DFT results

Q: What does dielectric-dependent range-separated hybrid r²SCAN give for the C_S substitution with a neighbouring V_S on the far side of free-standing 1L 2H-WS2 (remark: a charge is only barely stable; such values missed their lab check)?
A: The E(0/+) - E_VBM is 0.13 eV, the donor ionization energy (0/+) is 2.80 eV and the defect level ε(+1/0) with respect to the vacuum level is -6.30 eV.

Q: What does rev-vdW-DF2//r²SCAN+rVV10 give for bare tetragonal SrTiO3(001), TiO2-ended, after 0.8 O per nm² were each replaced by 2 Cl (1.21 nm² cell)?
A: The vacuum level offset between the modified and unmodified surfaces (modified minus unmodified), referenced to the bulk-like region of the slab is 0.74 eV.